Simulation summary

According to HSE, CaMgTe2 [R-3m] (-3.6% biaxial strain in the (0001) plane, other dimensions held) has a computed minimum direct band gap of 3.293 eV.
At the r²SCAN level, magnesium mercury zinc telluride (MgHg3ZnTe5) [#160] (-2.4% uniaxial strain parallel to [11-20]) (remark: doubtful: the gap is so narrow that the bands may be crossed or inverted) shows a computed minimum direct band gap of 0.055 eV.
According to WC, barium calcium gold phosphide (BaCaAuP) [#216] has a computed minimum direct band gap of 0.764 eV.
According to HSE, cadmium mercury zinc sulfide (CdHg3ZnS5) [#160] (at 2 GPa) has a computed minimum direct band gap of 0.972 eV.
According to HSE, Ge3Bi2Se2Te4 [#160] has a computed minimum direct band gap of 0.565 eV.
According to evGW0@r2SCAN, ordered InP0.5As0.5 [#11] has a computed minimum direct band gap of 0.701 eV.
According to HSE, Ca2SnO4 [Pbam] has a computed minimum direct band gap of 4.569 eV. Experiment gives Ca2SnO4 (Pbam) a band gap of 5.05 eV.
According to DD-r2SCANH, scandium indium gallium nitride (Sc3In3Ga2N8) [#10] has a computed minimum direct band gap of 2.725 eV.
At the r2SCANh level, TeSe2 [#12] shows a computed minimum direct band gap of 1.233 eV.
According to GW (G₀W₀@HSE06), Ga3AlSb2As2 [#25] has a computed minimum direct band gap of 1.083 eV.
According to HSE, MgZnCdSnSe4 [#82] has a computed minimum direct band gap of 2.249 eV.
At the GGA-PBEsol level, AlB3P4 [Cm] (+0.8% biaxial strain in the (010) plane) shows a computed minimum direct band gap of 0.585 eV.